With r2SCAN, we obtain for an yttrium-for-hafnium substitution in monoclinic V₂Hf₂C₃ [C2/m, no. 12] (site fraction 1/10) a density of states within about 0.4 eV of the Fermi level of 0.381 states/eV per atom.
Calculations on the (112̄0) surface plane of hexagonal TlBa₂PCl₂ [P6̄m2, no. 187] (thickness t = 4.4 Å) with WC (remark: doubtful: it includes the strain energy of another functional's geometry) yield a surface energy of 0.32 J/m2.
Calculations on a gallium-for-tin substitution (site 1 of 2) in tetragonal Sn₃InTe₄ [P4/mmm, no. 123] (site fraction 1/12) with r2SCAN yield a lattice constant a of 4.450 Å, a lattice constant c of 12.68 Å, a mean distance from the doped site to its 6 nearest neighbours of 3.129 Å and a change in volume per atom of -1.429 %.
With N12-SX, we obtain for the (1 0 0) surface plane of orthorhombic ordered Hg₀.₅Zn₀.₅Se₀.₅Te₀.₅ [Pmn2₁, no. 31] (thickness t = 8.5 Å) (remark: doubtful: this k-mesh is coarse for a metal) an ionization energy of 5.52 eV.
With HSE06, we obtain for neutral antisite antimony on the gold sublattice (4-fold site) in monoclinic Au₃Sb₂ [P2₁/c, no. 14] (30-atom simulation cell, Sb-rich chemical potentials) (remark: doubtful: it includes the strain energy of another functional's geometry) a formation energy of 0.63 eV.
Calculations on Ta substituting for Mg (6-fold site) in Mg2Mo3O8 [P63mc] (1 in 4) with r2SCAN (remark: doubtful: a label or description may not fit the structure that was computed) yield a lattice constant a of 5.774 Å, a lattice constant c of 10.42 Å, a mean distance from the doped site to its 6 nearest neighbours of 2.014 Å and a change in volume per atom of 1.480 %.
Calculations on the (0 1 0) surface plane of orthorhombic La₂OS₂ [Cmc2₁, no. 36] (thickness t = 22.9 Å) with LDA yield a theoretical smallest direct gap of 1.972 eV.
With r2SCAN, we obtain for orthorhombic YLaSi₂ [Amm2, no. 38] a bulk modulus of 77 GPa.
Calculations on tetragonal AlPd₂Pt [I4/mcm, no. 140] with PBEsol yield a bulk modulus of 208 GPa.
Calculations on orthorhombic Ga₃La₃Ge [Imm2, no. 44] with HSE06 yield a density of states within about 0.2 eV of the Fermi level of 0.523 states/eV per atom.
Calculations on a neutral Mn vacancy in MnNi2Zn [P4/mmm] (32-atom cell, from the pure elements) with PBEsol (remark: doubtful: it relaxed to a cell whose proportions differ from the given one's by over 8%) yield a formation energy of 1.34 eV.
With PBEsol, we obtain for neutral antisite magnesium on the copper sublattice in trigonal Cu₂RhMg₃ [P3̄m1, no. 164] (36-atom simulation cell) a density of states within about 0.4 eV of the Fermi level of 0.408 states/eV per atom.